Computed values

Task: estimate the r2SCAN+rVV10 result for SrBe2S3 (space group Cmcm).
Answer: ΔH_f -1.5 eV/atom